F<sub>6</sub>SnTa in Fm-3m by r2SCAN meta-GGA (remark: doubtful: two programs disagree under PBEsol) → average Sn-site bond length (6 nearest neighbors) 2.433 Å
Sn4S3Te in C2/m by r2SCAN meta-GGA → average Sn-site bond length (6 nearest neighbors) 2.984 Å
Sn7S3Se4 in R3m, on the lattice of Pb7S3Se4 by DFT (PBEsol) → average Sn-site bond length (6 nearest neighbors) 3.008 Å
Br<sub>4</sub>Cl<sub>2</sub>Rb<sub>2</sub>Sn in C2/m by r2SCAN meta-GGA → average Sn-site bond length (6 nearest neighbors) 2.566 Å
Se<sub>4</sub>Sn<sub>2</sub>Te<sub>2</sub>Ti in C2/m by r2SCAN+D3(BJ) → average Sn-site bond length (6 nearest neighbors) 2.847 Å
Sn2SSeTe2 in Pm by r2SCAN+D3(BJ) → average Sn-site bond length (6 nearest neighbors) 2.802 Å
CaK<sub>2</sub>S<sub>4</sub>Sn in P2/m by HSE06 hybrid DFT → average Sn-site bond length (6 nearest neighbors) 2.625 Å
ordered Sn<sub>0.25</sub>Si<sub>0.75</sub>O<sub>2</sub> in C2/m by r2SCAN meta-GGA → average Sn-site bond length (6 nearest neighbors) 2.009 Å
HfO<sub>8</sub>Sn<sub>3</sub> in P2/m by r2SCAN meta-GGA → average Sn-site bond length (6 nearest neighbors) 2.067 Å
S<sub>3</sub>Se<sub>3</sub>SnW<sub>2</sub> in Cm by r2SCAN+D3(BJ) → average Sn-site bond length (6 nearest neighbors) 2.618 Å
ordered SnTe<sub>0.75</sub>Se<sub>0.25</sub> in C2 by r2SCAN meta-GGA → average Sn-site bond length (6 nearest neighbors) 3.206 Å
S<sub>5</sub>Sn<sub>6</sub>Te in C2/m by r2SCAN meta-GGA → average Sn-site bond length (6 nearest neighbors) 2.972 Å